First-principles data

Task: estimate the LDA result for AgTi$_2$ (I4/mmm) (remark: doubtful: the average over energy may be far from the value at the Fermi level itself, and can even change the other way).
Answer: average DOS within approximately ±0.2 eV of the Fermi level 0.782 states/eV per atom

Task: estimate the rev-vdW-DF2 result for Mo (pressure: 4.5 GPa).
Answer: average DOS within approximately ±0.2 eV of the Fermi level 0.633 states/eV per atom and average Fermi velocity 8.116 10⁵ m/s

Task: estimate the LDA result for BaVSe3 (P63/mmc) (spins ferromagnetic).
Answer: average DOS within approximately ±0.2 eV of the Fermi level 0.863 states/eV per atom, spin polarization P close to the Fermi level 70.02 % and maximum spin magnetic moment on a single atom 0.759 μB

Task: estimate the LAK result for CSiTaV (R3m) (ε_[0001] = +1%, uniaxial).
Answer: average DOS within approximately ±0.2 eV of the Fermi level 0.877 states/eV per atom and average Fermi velocity 3.534 10⁵ m/s

Q: What does PBEsol give for NiO (Fm$\bar{3}$m) ((001) plane strained biaxially by -2%) (remark: not the ground state)?
A: The average DOS within approximately ±0.2 eV of the Fermi level is 0.875 states/eV per atom, the average Fermi velocity is 3.693 10⁵ m/s, the spin polarization P close to the Fermi level is -19.98 %, the maximum spin magnetic moment on a single atom is 0.884 μB, the elastic strain energy is 6.235 meV/atom and the avg. in-plane stress (+ = tension) is -5.880 GPa.
Experimentally, unstrained NiO (Fm-3m) has an ordered moment of 1.9 μB (for Ni).

Task: estimate the r²SCAN+rVV10 result for orthorhombic PdSn.
Answer: average DOS within approximately ±0.2 eV of the Fermi level 0.236 states/eV per atom

Task: estimate the PBE result for CoSbO4 (I-4m2) (+0.8% biaxial strain in the (100) plane).
Answer: average DOS within approximately ±0.2 eV of the Fermi level 0.375 states/eV per atom, spin polarization P close to the Fermi level -52.08 %, elastic strain energy 1.376 meV/atom and avg. in-plane stress (+ = tension) 2.524 GPa

Q: What does PBE give for AlRu (P$\bar{6}$m2) (same cell size and shape as CoAl)?
A: The average DOS within approximately ±0.2 eV of the Fermi level is 0.519 states/eV per atom and the average Fermi velocity is 6.261 10⁵ m/s.

Q: What does r2SCAN give for CdZrNi2In (Cmmm) (+0.5% uniaxial strain along [001])?
A: The average DOS within approximately ±0.2 eV of the Fermi level is 0.560 states/eV per atom.

Q: What does PBE give for Hf$_3$N$_4$Nb (R$\bar{3}$m) ((0001) plane strained biaxially by -3%) (remark: doubtful)?
A: The average DOS within approximately ±0.2 eV of the Fermi level is 0.357 states/eV per atom and the elastic strain energy is 30.71 meV/atom.

Task: estimate the PBEsol result for PbSi3C3Sn (Pmm2).
Answer: average DOS within approximately ±0.2 eV of the Fermi level 0.164 states/eV per atom

Q: What does PBE give for Mn$_3$Sn$_2$V$_3$ (Pm) ([010] axis strained by +2%, remaining dimensions unchanged) (remark: doubtful)?
A: The average DOS within approximately ±0.2 eV of the Fermi level is 0.720 states/eV per atom, the spin polarization P close to the Fermi level is 10.25 % and the maximum spin magnetic moment on a single atom is 2.453 μB.